[PBEsol] Nb₂RbO₄ in Cmc2₁: formation energy = -2.46 eV atom⁻¹
[r²SCAN] Sn₂Ca₃NaK in R3m: formation energy = -0.52 eV atom⁻¹
[HSE06] cesium selenide (Cs₂Se) in Fm3̄m: calculated smallest direct gap = 3.17 eV, ρ = 3.80 g/cm^3 [experimental value: Cs2Se (phase not stated): density = 4.39 g/cm³ (pycnometric)]
[HSEsol] MoHg₂Se₂ in P6₃/mmc: calculated energy band gap = 0.49 eV
[PBE] Ru₈Ta₅Ti₃ in Pm3̄m: magnetic moment = 0.00 μ_B/atom
[r2SCAN+U fit to orders, Monte Carlo] cubic perovskite KMnF3 in Pm-3m: Néel point from a spin-model fit to magnetic orders = 88 K [experimental value: Néel temperature = 88 K (neutron scattering)]
[HSE06] Sn₂Cs₃I₃Cl₄ in I4/mmm: calculated smallest direct gap = 1.89 eV, ρ = 3.80 g/cm^3, ΔE vs. competing phases = 10 meV per atom
[r²SCAN] Sr₃Ge₄O₇Se₄ in Cm: formation energy = -1.83 eV atom⁻¹
[PBEsol] strontium mononitride (SrN) in C2/m: formation energy = -0.62 eV atom⁻¹
[r2SCAN+U] MnI₂Cl₄ in I4̄: maximum local magnetic moment = 4.36 Bohr magnetons, saturation magnetization = 0.00 T, energetic preference for ferromagnetism over the lowest-lying alternative ordering = -1 meV per magnetic atom
[r²SCAN] β-CoCsO₂: atomic volume = 18.9 A^3/atom
[r2SCAN+rVV10] GaBiO₃ in P4mm: ρ = 8.59 g/cm^3, ΔE vs. competing phases = 22 meV per atom, cohesive energy E_c = 4.56 eV atom⁻¹